Compound  Symmetry  System  Method  Remark  Result
monoclinic Ga₂O₃  -  defect pair of interstitial Ga and Mg on the Ga site, ground-state configuration in each charge state  r2SCAN meta-GGA  not checked against measurements  relaxation volume (charge 0) 23.8 Å³; slope of the formation energy with tensile biaxial strain in the (001) plane (charge 0) -143 meV/%; slope of the formation energy with tensile strain under uniaxial stress along [100] (charge 0) -98 meV/%
the reaction SiH2F* → SiH2* + F* on Co/Si-terminated CoSi2(110)  -  -  rev-vdW-DF2  -  F-Si distance in the transition state (breaking bond) 2.15 Å; magnitude of the transition state's imaginary frequency (rigid slab) 180 cm-1; net Bader charge on the adsorbate in the transition state -0.43 e; zero-point correction to the forward barrier -0.03 eV
alpha-quartz SiO2  P3221  F on O's site next to Hf on Si's site, charge 0, spin 1/2, about C1 symmetry, nucleus: F with 1 Hf at 1.99 Å and 1 Si at 2.18 Å, part of the defect, 2.18 Å from the atom with the most spin  HSE06 hybrid DFT  this charge is never the stable one; in a test radical the isotropic part was over 25% off the all-electron value  principal ¹⁹F hyperfine value (smallest in size) 319 MHz; principal ¹⁹F hyperfine value (middle in size) 328 MHz; principal ¹⁹F hyperfine value (largest in size) 933 MHz; core-polarization part of the isotropic ¹⁹F hyperfine coupling -135 MHz
B3-type ZnO with cation-site occupancies of 16.7% Na and 16.7% B  -  fully relaxed Zn₃₂Na₈B₈O₄₈ supercell, one special quasi-random structure  r2SCAN+rVV10  not checked against measurements  lattice constant a 4.474 Å
amorphous Ga-Zn oxide (Ga:Zn = 2:1)  -  O atom (bonded to 2 Ga and 1 Zn at 1.82 to 2.04 Å), defect-free, quenched sample 7  r2SCAN with semicore states  such values missed their lab check; a learned potential made the glass  quadrupole coupling C_Q of ¹⁷O 6.74 MHz
HCHO on the COD-covered Ru(0001) surface (1.3 COD nm⁻²)  -  1.59 nm² cell, cod: 1,5-cyclooctadiene  optB88-vdW//rev-vdW-DF2  the same calculation in rev-vdW-DF2 missed its lab check on clean surfaces; the clean surface's cell may differ in width  change in adsorption energy from the clean surface (positive if weaker) -0.07 eV
isolated Sn adatom on Pt(111) at an A step (square microfacet)  -  -  DFT (PBEsol)  -  distance to the nearest Pt atom (at the step's foot) 2.71 Å; Bader charge (at the step's foot) 0.82 e; magnitude of its Hirshfeld spin moment (at the step's foot) 0.00 μB
tetragonal W₂N  I4₁/amd  free-standing 0.78 nm diameter [110] nanowire, 24 atoms/cell, cell formula W₁₆N₈  RPBE on rescaled r2SCAN geometries  partly reconstructed from the ideal cut; functionals differ widely on its moments; its moments gain little, and may vanish with more k-points  density of states at the Fermi level 0.428 states/(eV atom)
gas-phase dissociation GaMe2(SiCl3) → GaMe2 + SiCl3  -  -  CCSD(T)//ωB97X-D3(BJ)  not checked against measurements  bond dissociation energy at 0 K 3.18 eV
surface reaction RuCl(CO)₃_ads → Ru(CO)₃_ads + Cl_ads on RuAl(110), Al/Ru termination  -  -  harmonic transition-state theory on RPBE//rev-vdW-DF2  -  log10 of the forward rate constant in s⁻¹ (200 °C) 13.0; log10 of the forward rate constant in s⁻¹ (300 °C) 13.1; log10 of the forward rate constant in s⁻¹ (400 °C) 13.1; log10 of the backward rate constant in s⁻¹ (300 °C, per site at unit coverages) 12.9
hexagonal WC  P6̄m2  interstitial Re diffusion  PBEsol on r2SCAN geometries  not checked against measurements  migration barrier (within the (001) plane) 1.79 eV; upper bound on the migration barrier (in all three dimensions) 4.31 eV; solution energy at the highest saddle (against bulk Re) 13.17 eV
amorphous Al₂O₃ on single-layer MoS₂  -  O atom (bonded to 2 Al at 1.72 to 1.74 Å with an angle of 119°; 3.1 Å from the defect's centre; 1.6 Å into the amorphous Al2O3 from the interface) at an O dangling bond (backed by two Al) (charge -1; 1.1 Å into the amorphous Al2O3 from the interface) in a stack  PBEsol ΔSCF on HSE06+D3(BJ) geometries  atoms' shifts narrowly missed their lab check; one small model of the interface; includes a wider rearrangement of the stack  core-level O 1s binding-energy shift (relative to the mean line inside the amorphous Al2O3 without the defect) -1.91 eV; initial-state part of the O 1s shift (relative to the mean line inside the amorphous Al2O3 without the defect) -1.56 eV; final-state (screening) part of the O 1s shift (relative to the mean line inside the amorphous Al2O3 without the defect) -0.35 eV
diamond-cubic Ge  -  interstitial Ti atom, at the measured lattice, charge +1, spin 3/2, about Td symmetry, nucleus: Ge with 4 Ge at 2.45 Å, 6.33 Å from the atom with the most spin, mean of 24 alike  DD-PBE0 on HSE06 geometries  the isotropic part lacks core polarization  isotropic ⁷³Ge hyperfine coupling a -1.04 MHz; axial ⁷³Ge hyperfine coupling b (A∥ = a + 2b) -0.05 MHz
alpha-Al₂O₃  R3̄c  defect pair of Zr on the Al site and N on the O site, charge +1, spin 1/2, about C1 symmetry, nucleus: O with 3 Al at 1.85 to 2.01 Å and 1 Zr at 1.97 Å, 4.07 Å from the atom with the most spin  HSE06 hybrid DFT  -  net p spin on the atom (in its PAW sphere) 0.014 electrons
surface reaction SiClF₃_ads → SiClF₂_ads + F_ads on Ti₅Si₃(0001), Si/Ti termination  -  -  r2SCAN+rVV10//rev-vdW-DF2  the same calculation in rev-vdW-DF2 missed its lab check; run without spin, with rev-vdW-DF2's change with spin added; the program warned about an electronic state; the barrier may be too low, as DFT didn't follow the whole path  activation barrier from the adsorbed reactant 0.19 eV; energy of the transition state relative to the gas-phase reactant -1.80 eV
hexagonal NbSi₂  P6₂22  vacancy-mediated migration of Bi, Si-site species + V_Si pair, chemical-potential range cut off by elemental precipitation or spontaneous vacancies, stability against other compounds not imposed  RPBE on r2SCAN geometries  the same calculation in r2SCAN missed its lab check; diffusion in real samples may be far faster  activation energy of diffusion with equilibrium vacancies (Nb-rich) 1.88 eV; activation energy of diffusion with equilibrium vacancies (Si-rich) 2.67 eV
clean Ta(110)  -  reacted WF6 (split into F4W (on Ta) and 2 × F (on Ta)), adsorbate coverage of 0.81 per nm²  r2SCAN on r2SCAN+rVV10 geometries  other products may be lower  work function with the adsorbate 4.78 eV
cubic ordered In₀.₂₅Al₀.₇₅P  P4̄3m  Au on the Al site, atomically ordered alloy  r2SCAN with HSE06 band edges  a charge may not be stable  highest stable charge 2 e
amorphous Si₂N₂O (NH₂: 1.7 nm⁻², OH: 3.4 nm⁻², NH: 3.4 nm⁻²)  -  C atom (bonded to O and 2 C, and to N of the surface) of intact adsorbed acetone, adsorbate coverage of 0.85 per nm²  PBEsol ΔSCF on r2SCAN+rVV10 geometries  not checked against measurements; one small patch, and a learned potential made the glass; the surface is metastable, as it has a lower form  core-level C 1s binding-energy shift (relative to C bonded to O and 2 C in gaseous acetone) -1.00 eV
aqueous cleavage of the Si-O bond of Si(OH)3-OC(O)CH3 (a cluster model of deposited SiO2) by water  -  model with 3 extra explicit waters, reacting associatively in pure water  r2SCAN-D4/SMD//B3LYP-D4  this method missed its lab check  Gibbs energy of the reactant complex relative to the separated reactants (25 °C) 1.8 kJ/mol; Gibbs energy of the first transition state relative to the separated reactants (Si-O forms, 25 °C) 33.1 kJ/mol; Gibbs energy of the intermediate relative to the separated reactants (adduct, 25 °C) 20.6 kJ/mol; Gibbs energy of the product complex relative to the separated reactants (25 °C) -16.7 kJ/mol
monoclinic HfO₂  -  defect pair of an interstitial H atom and Nb on the Hf site, overall spin moment 1 μB when the defect charge is +1, 0 μB when it is 0, metastable arrangement when it is +1  HISS  a lower electronic state was found; one vibration describes it poorly; the host also self-traps holes; such values missed their lab check  emission width at 0 K (hole capture at charge 0) 0.58 eV
amorphous In-Ga oxide (In:Ga = 1:5)  -  Ga atom (bonded to 5 O; 2.73 Å from the defect) at interstitial H (charge -1; as a hydroxyl; nearest metals Ga at 2.3 Å, Ga at 2.7 Å, Ga at 2.7 Å, Ga at 2.7 Å and In at 2.8 Å)  LAK on r2SCAN geometries  such values missed their lab check; a learned potential made the glass; metals trap two of the electrons, and in HSE06 such forms are almost never as stable as charge +1; includes a lasting rearrangement of the glass  quadrupole coupling C_Q of ⁷¹Ga -13.6 MHz
silicon vacancy near the interface between SiO₂ and Si₀.₇₅Ge₀.₂₅(001) strained to the Si lattice  -  3.5 Å deep in Si₀.₇₅Ge₀.₂₅ from interface 1, site coordinated by 1 Ge and 3 Si  HSE06 hybrid DFT  one site in one model  net spin moment (charge state 0) 0.00 μB; shortest distance across the vacancy, Si-Ge (charge state 0) 2.65 Å
S diffusion along the Σ11 [11̄0] symmetric tilt boundary with a (113) boundary plane in fcc Ir  -  -  RPBE  the same calculation in r2SCAN missed its lab check  segregation energy from its most stable site in bulk Ir (negative if bound) -0.80 eV
amorphous ternary oxide containing indium and zinc in a mole ratio of 5 to 1  -  O atom (bonded to 2 In and 2 Zn; 3.79 Å from the defect) at an O vacancy holding one H (charge +1; as H on metal; the missing O was bonded to 3 In; nearest metals In at 2.0 Å, In at 2.0 Å, In at 2.2 Å, Zn at 3.3 Å and In at 3.6 Å)  r2SCAN meta-GGA  such values missed their lab check; a learned potential made the glass  quadrupole coupling C_Q of ¹⁷O 3.55 MHz; field-gradient asymmetry η 0.40
zinc-blende InP  -  interstitial Be atom, at the energy minimum of the migration path  r2SCAN meta-GGA  a rival form or path lies close; this method missed its lab check  lowest principal value of the elastic dipole (positive if it expands the crystal) (charge +2, Fermi level at the valence band top) 3.4 eV; middle principal value of the elastic dipole (positive if it expands the crystal) (charge +2, Fermi level at the valence band top) 3.4 eV; highest principal value of the elastic dipole (positive if it expands the crystal) (charge +2, Fermi level at the valence band top) 8.2 eV
clean (100) surface of TiN  -  N atom (bonded to 2 C and Hf) of intact adsorbed Hf(NEtMe)4, adsorbate coverage of 0.56 per nm²  r2SCAN on r2SCAN+rVV10 geometries  -  Bader charge of N (ground state) -1.27 e
the reaction 2 NiCp2(g) + 3 [Al(CH3)2Cl]2(g) + 31/6 H2(g) → Ni2Al3(s) + 3 Al(CH3)Cl2(g) + 4 CpH(g) + 2/3 C2H4(g) + 23/3 CH4(g)  -  -  r2SCAN+rVV10//rev-vdW-DF2  this method missed its lab check, putting depositions too far uphill  electronic reaction energy -4.16 eV; reaction free energy with each gas at 1 bar (200 °C) -6.80 eV; reaction free energy with each gas at 1 bar (300 °C) -7.46 eV; reaction free energy with each gas at 1 bar (400 °C) -8.08 eV
amorphous indium gallium zinc oxide with an atomic ratio of In:Ga:Zn = 1:3:6  -  O atom (of a hydroxyl; neighbours Zn at 1.96 Å (which has 3 O), In at 2.12 Å (6 O); H at 0.984 Å; 0.98 Å from the defect) at interstitial H (charge -1; as a hydroxyl; nearest metals Zn at 2.3 Å, Zn at 2.3 Å, Zn at 2.6 Å, Zn at 2.7 Å and In at 2.8 Å)  HSE06 on r2SCAN geometries  such values missed their lab check; a learned potential made the glass; metals trap two of the electrons, and in HSE06 such forms are almost never as stable as charge +1; the sign means little, as η is near 1  quadrupole coupling C_Q of ¹⁷O 5.34 MHz; field-gradient asymmetry η 0.86
GaN(0001) with F:Ga(top) = 3:4  -  ligand transfer F* + Hacac → acac* + HF, which hands acac to a top Ga atom (originally bonded to 3 N and 3 F), 1.40 nm^2 surface supercell  r2SCAN+rVV10  not checked against measurements; the polar slab has an unscreened field  energy of the most strongly bound state found (relative to the separated reactants) -3.17 eV
amorphous hydrogenated silicon-rich nitride (SiN:H) with 13 atomic percent hydrogen (simulation cell Si₅₂N₅₆H₁₆)  -  reaction Si-H + NH3 → Si-NH2 + H2 of one molecule with one Si-H bond, for one reaction site picked to give a low-energy transition state, where H bonded to 1 Si is displaced from Si bonded to 2 H and 2 N, breaking a 1.49 Å bond  PBE0-D3(BJ) on r2SCAN+rVV10 geometries  the same calculation in r2SCAN+rVV10 missed its lab check on reaction energies; the glass is a bond-switching model  reaction energy (from the free gas and the empty glass, with the by-product removed to the gas, negative if favourable) -0.69 eV
Al(CH₃)₃(ads) → Al(CH₃)₂(ads) + CH₃(ads) on Cl-covered Rh(211), initial Cl coverage 5.6 atoms nm⁻²  -  cell cross-section 1.07 nm^2  harmonic transition-state theory on RPBE//rev-vdW-DF2  a bond is so stretched that an adsorbate may be little more than its pieces; an adsorbed state may be short-lived; it may split as it lands; the saddle has no imaginary mode on a rigid slab; the layer rearranges into a higher form than its reference, and a lower one may exist; may be too fast, as any rise to the separated fragments isn't counted; the reactant is unbound in this method, so this means little  log10 of the forward rate constant in s⁻¹ (200 °C) 11.8; log10 of the forward rate constant in s⁻¹ (300 °C) 12.0; log10 of the forward rate constant in s⁻¹ (400 °C) 12.1